Q: What does r²SCAN+rVV10 give for cluster of 4 Bi atoms on Al(111) (most stable three-dimensional or standing geometry)?
A: The shortest Bi-Bi internuclear distance in the cluster is 3.00 Å, the d_min(Al_surf) is 2.81 Å, the net spin magnetization of the cluster by Hirshfeld partitioning is 0.0 Bohr magnetons and the binding energy of the cluster to the surface, relative to the free cluster in the same frozen geometry (positive if bound) is 4.97 eV.

Task: estimate the GGA-PBEsol result for cluster of 4 Bi atoms on Rh(111) (most stable three-dimensional or standing geometry).
Answer: shortest Bi-Bi internuclear distance in the cluster 3.07 Å, d_min(Rh_surf) 2.62 Å, cluster charge by Bader (QTAIM) partitioning 1.13 e, net spin magnetization of the cluster by Hirshfeld partitioning 0.0 Bohr magnetons and binding energy of the cluster to the surface, relative to the free cluster in the same frozen geometry (positive if bound) 6.73 eV